DFT results

crystal	symmetry	case	theory	distance from the Pb atom to its nearest neighbour, As (charge 0) [Å]	displacement of the Pb atom from the lattice site (charge 0) [Å]
Ga7AlAs8	F-43m	Pb on Ga's site, an ordered alloy, on the 4a site with 4 As neighbours at a mean 2.46 Å	DFT-r2SCAN	2.72	0.02